Simulation summary

With transition-state theory on rev-vdW-DF2//r2SCAN+rVV10, we obtain for tricarbonyl(2,3-dimethylbutadiene)ruthenium adsorbed on a full inhibitor layer of bis(dimethylamino)dimethylsilane (bound by SiMe2(NMe2)2 + H* → SiC4H12N* + C2H7N; 0.7 per nm²) on methylated amorphous SiO2 with 2.8 × 10¹⁴ Si-CH3/cm² and 1.4 × 10¹⁴ OH/cm² (SiOCH model) (1.45 nm² supercell, gas pressure 10 Pa) (remark: not checked against measurements; one patch of a glass that a learned potential made; the slab may have a lower form; with estimated vibrations) a log10 of the equilibrium fractional coverage by the intact molecule, ignoring reactions (250 °C) of -10.2. Calculations on MoCl5 adsorbed on a full inhibitor layer of C6H6 (bound by C6H6 → C6H5* + ½ H2; 2.7 per nm²) on bare W(110) (1.48 nm² cell, gas at 10 Pa) with transition-state theory on r2SCAN+rVV10 (remark: not checked against measurements; each molecule is taken to wait as the bound ion; it binds more strongly between the inhibitors; the adsorbed precursor is ionized, so this holds only at about one per cell; with estimated vibrations) yield a log10 of the equilibrium fractional coverage by the intact molecule, ignoring reactions (400 °C) of -0.4. With transition-state theory on r2SCAN+rVV10, we obtain for dicarbonyl(methylcyclopentadienyl)(nitrosyl)molybdenum adsorbed on a full inhibitor layer of (dimethylamino)trimethylsilane (bound by SiMe3(NMe2) → SiC5H14N* + ½ H2; 2.0 per nm²), less one molecule per cell, on Mo (110), bare (1.54 nm² supercell, gas pressure 10 Pa) (remark: not checked against measurements; the adsorbed molecule has taken so much charge that it has all but reacted; with estimated vibrations) a log10 of the equilibrium fractional coverage by the intact molecule, ignoring reactions (250 °C) of 0.0. Calculations on trimethylamine adsorbed on NH2/NH-terminated amorphous Si3N4 (4.3 NH2/nm², 4.3 NH/nm²) (1.16 nm² supercell, gas pressure 10 Pa) with transition-state theory on optB88-vdW//r2SCAN+rVV10 (remark: not checked against measurements; one patch of a glass that a learned potential made; the slab has a lower form) yield a log10 of the equilibrium fractional coverage by the intact molecule, ignoring reactions (250 °C) of -6.1.